{"compound": "reaction Ru(C2H5)Cp(CO)2* + O* → Ru(C2H5)(CO)2* + cyclo[CH(O)CHCHCHCH]* on Ru(0001) precovered with 5.0 O per nm²", "system": "surface cell area 1.59 nm²", "method": "RPBE//rev-vdW-DF2", "remark": "the barrier may be too high, as the path starts above the reactants' lowest state; only an estimate, as no saddle converged; the clean surface's cell may differ in width; the clean surface's value is doubtful", "ΔΔE_TS (covered − clean, each vs. gas phase) [eV]": 1.59}